First-principles data

formula; system; functional; remark; bond length I-Ge (to the surface) [Å]; height above the adsorbate-free surface's top heavy atom [Å]
Si0.5Ge0.5(100)-(2×1), with one Cl on each dimer atom; I atom (bonded to Ge of the surface) of reacted SiH2I2 (split into ClH2ISi (with Cl from the slab, with no bond to the surface) and I (on Ge)), coverage 0.82 per nm²; r²SCAN+rVV10; "one random arrangement of the alloy; other products may be lower"; 2.52; 0.3